Computed values

When the (10-14) surface plane of zirconium niobium carbide ZrNbC2 (R-3m) is calculated with r2SCAN, the DFT-r2SCAN CO adsorption energy is -0.813 eV. When the (114) surface plane of rhodium beryllium silicide Rh4Be3Si (I4/mmm) is calculated with r2SCAN, the electron work function is 4.91 eV. We ran r2SCAN on the (0001) surface plane of Ir2Pd3 intermetallic (R-3m) and found that its γ_surf is 1.50 J m⁻². We ran r2SCAN on full-Heusler MgPd2Sb and found that its compression modulus is 118 GPa. When ordered PbSe0.5S0.5 (R-3m) is calculated with r2SCAN+rVV10, the formation enthalpy is -0.67 eV per atom. We ran r2SCAN on the (11-1) surface of Ba2LaRuO6 (C2/m) and found that its γ_surf is 0.93 J m⁻². We ran r2SCAN+rVV10 on ordered CdSe0.2S0.8 (R3m) and found that its formation enthalpy is -0.77 eV per atom. We ran r2SCAN+rVV10 on Sc4TlS2 (Cmcm) and found that its rigidity modulus is 48 GPa and its elastic modulus (E) is 123 GPa. We ran r2SCAN on the (20-21) NiAs-type IrSn surface and found that its γ_surf is 1.55 J m⁻². We ran r2SCAN on the lutetium nitride Lu6N5 (C2/m) and found that its V/N is 14.6 A^3/atom. When the (101) Ge1 O1 Sc1 surface (P4/nmm) is calculated with r2SCAN, the γ_surf is 0.92 J m⁻². We ran r2SCAN+rVV10 on As2 La4 O1 (I4/mmm) and found that its formation enthalpy is -1.78 eV per atom. When Sc4NiAg3 intermetallic (P4/mmm) is calculated with r2SCAN, the mean E_vac for a set of vacancies is 1.23 eV. When a neutral vacancy on the W sublattice (V(W)) in barium tungsten nitride Ba2W2N5 (C2/m) (W-rich chemical potentials) is calculated with r2SCAN, the E_form is 3.93 eV. We ran r2SCAN+rVV10 on the radium yttrium oxide RaY2O2 (I4/mmm) and found that its formation enthalpy is -2.50 eV per atom. When Se1 Te2 Zn3 (Cc) is calculated with r2SCAN, the compression modulus is 54 GPa. When the (201) surface plane of niobium oxide Nb4O5 (P42/nmc) is calculated with r2SCAN, the γ_surf is 1.51 J m⁻². When the yttrium hafnium zirconium nitride YHfZr2N4 (Cmmm) is calculated with r2SCAN, the formation enthalpy is -1.95 eV per atom. In experiments on Ge1 O5 Y2 (phase not stated), the refractive index is 1.848. We ran HSE06, of the electrons alone, at long wavelengths on Ge1 O5 Y2 (C2/c) and found that its optical anisotropy Δn is 0.020 and its refractive index n is 1.773. When the calcium zinc fluoride CaZn2F6 (P-31m) is calculated with r2SCAN, the mass density is 4.06 g cm⁻³, the E_compound − E_competing phases is 17 meV/atom and the cohesive energy per atom is 4.27 eV per atom. When the silver gold sulfide AgAuS (P21/m) is calculated with r2SCAN, the V/N is 22.9 A^3/atom. When MgCdZn2S4 (I-42m) is calculated with HSE06, the computed smallest direct gap is 3.22 eV and the computed E_g (with SOC) is 3.19 eV. We ran r2SCAN on IrCu3 intermetallic (Pm-3m) and found that its V/N is 12.2 A^3/atom. As measured, In3Se4 (phase not stated) has an optical gap of 0.55 eV (approximate, self-doped n-type). We ran r2SCAN on the indium selenide In3Se4 (R-3m) and found that its computed E_gap is 0.00 eV.